Calculated properties

With HSE06 ΔSCF on r²SCAN+rVV10 geometries, we obtain for an O atom (in C7H12NOZr; bonded to H and Zr; accepting an H bond from O) of the adsorbed product of the step O-Zr(C5H5)(NMe2)2* + H2O → O-Zr(C5H5)(NMe2)(OH)* + HNMe2 (earlier: ZrCp(NMe2)3 binds at O-H and loses NMe2 as HNMe2) on amorphous Ta2O5 with 4.7 OH per nm² (coverage 0.79 per nm²) (remark: not checked against measurements; one small patch, and a learned potential made the glass; the surface is metastable, as it has a lower form; the product may have lower forms) a core-level O 1s binding-energy shift (relative to O bonded to 2 H in gaseous H2O) of -3.43 eV.
With LAK on r²SCAN geometries, we obtain for a Ga atom (bonded to 4 O at 1.78 to 1.90 Å) in amorphous Ga-Zn oxide (Ga:Zn = 5:1) (defect-free, quenched sample 3) (remark: such values missed their lab check; a learned potential made the glass) a quadrupole coupling C_Q of ⁷¹Ga of -22.4 MHz.
Calculations on a surface Co atom (bonded to 9 Co, and to F of the adsorbate; level with the adsorbate-free surface's top heavy atom; one of 7 alike) beside the adsorbed product of the step WF6 → WF5* + F* on clean Co(0001) surface (θ = 1.19 nm⁻²) with r²SCAN ΔSCF on r²SCAN+rVV10 geometries (remark: its lab check passed, but had no case like this; its calibration, in a metal, may not carry over; the product may have lower forms; about the mean of a spin-split line) yield a core-level Co 2p3/2 binding energy (from the Fermi level, calibrated to one measured line) of 778.32 eV.
With PBEsol ΔSCF on HSE06 geometries, we obtain for an O atom (bonded to 2 Si at 1.65 to 1.68 Å with an angle of 137°; 2.9 Å from the defect's centre; 0.5 Å into the Si from the interface) at a Si vacancy (charge 0; 2.1 Å into the Si from the interface) in a stack of SiO2 on Si(001) under 1.5% biaxial compression (remark: atoms' shifts narrowly missed their lab check; one small model of the interface; includes this model's interface dipole) a core-level O 1s binding-energy shift (relative to the mean line inside the amorphous SiO2 without the defect) of -1.66 eV, an initial-state part of the O 1s shift (relative to the mean line inside the amorphous SiO2 without the defect) of -0.04 eV and a final-state (screening) part of the O 1s shift (relative to the mean line inside the amorphous SiO2 without the defect) of -1.62 eV.
Calculations on the etch reaction NiO(s) + 2 HCl(g) + CO(g) → NiCl2(CO)(g) + H2O(g) of bulk NiO [Fm-3m] with RPBE//r²SCAN+rVV10 (remark: only r2SCAN+rVV10 has a lab check's verdict; another spin state is close in energy) yield an overall reaction energy per atom removed of -1.03 eV.
Calculations on the reaction HCl(g) → HCl(surface, split or whole) on Ge(100)-(2×1), with one H on each dimer atom, after adsorbing 4.7 HCl per nm² (1.28 nm² cell) with HSE06//r²SCAN+rVV10 (remark: r2SCAN+rVV10 missed its lab check on metals; a rebuilt layer, which a real surface needn't reach) yield a mean reaction energy (from zero up to this coverage) of -0.26 eV and a mean reaction energy (from 3.1 per nm² up to this coverage) of -0.21 eV.
Calculations on the (F_O–Ga_Mg) defect complex in Mg1 O1 [Fm-3m] (lowest-energy structure taken separately for each charge) with r2SCAN meta-GGA (remark: the pair may not be bound; not checked against measurements) yield a lowest principal value of the elastic dipole (positive if it expands the crystal) (charge +2, Fermi level at the valence band top) of 3.3 eV, a middle principal value of the elastic dipole (positive if it expands the crystal) (charge +2, Fermi level at the valence band top) of 3.3 eV and a highest principal value of the elastic dipole (positive if it expands the crystal) (charge +2, Fermi level at the valence band top) of 5.8 eV.
Calculations on one impact of a neutral 15 eV Ar atom on bare amorphous Al2O3 (incident along the normal, aimed at a point 0.1 Å from the highest Al atom, on a line that passes 0.10 Å from Al 0.5 Å below the top and 1.69 Å from O at the top, slab at 0 K, depths below the host's highest atom, negative above it) with r²SCAN molecular dynamics (remark: the total energy wasn't well conserved; one trajectory, not a mean; a learned potential made the glass) yield a kinetic energy of the slab (at 69.5 fs) of 7.24 eV, a kinetic energy of the slab (at 95.3 fs) of 6.01 eV, a kinetic energy of the slab (at 121.6 fs) of 6.26 eV and a kinetic energy of the slab (at 162.4 fs) of 5.22 eV.
Calculations on an unsupported (0001) film with a thickness of 2.99 nm, made of Al3 Cu2 [P-3m1] ([11-20] transport at 300 K, 30 atomic layers, two Al-terminated surfaces with an as-cut outer Al–Cu interlayer distance of 0.95 Å) with r2SCAN meta-GGA (remark: not checked against measurements; magnetic here, unlike the bulk, perhaps spuriously; another spin state competes) yield a ballistic conductance per width of 21.2 G₀/nm, a ballistic conductance per cross-sectional area of 0.550 ×10¹⁵ S/m², a ratio to the bulk's ballistic conductance per area of 1.00, a ratio to the bulk's conductivity (at the same constant relaxation time) of 0.810 and a share of the ballistic conductance in the majority spin channel of 52 %.
With CCSD(T)//ωB97X-D3(BJ), we obtain for the gas-phase protolysis PtF6 + CH3SH → Pt(CH3S)F5 + HF (remark: the same calculation in ωB97M-V missed its lab check on transition metals' reaction enthalpies; a species has a lower, rearranged form; strong spin-orbit coupling is left out; a species is a high-lying triplet, not what would really form) a reaction enthalpy at 298 K of -283.6 kJ/mol.
Calculations on the reaction Al(N(CH3)2)(iPr-amd)* → Al(N(CH3)2)* + iPr-amd* on Al/Cu-terminated η2-CuAl(001) (axes b < c < a) (iPr-amd: N,N'-diisopropylacetamidinate) with optB88-vdW//rev-vdW-DF2 (remark: this method puts whole depositions too far uphill) yield a reaction energy (each species adsorbed separately) of -0.24 eV.
Calculations on beryllium diffusion via vacancies in C1 Nb1 [Fm-3m] (substituting for C, as a complex with a vacant C site) with RPBE on r²SCAN geometries (remark: not checked against measurements; the ideal crystal is unstable in this method; sensitive to the numerical settings; activation energies built on it missed their lab check) yield a migration barrier (in all three dimensions) of 2.15 eV and a top of the highest hop in which the guest moves (above the lowest guest-vacancy pair) of 2.04 eV.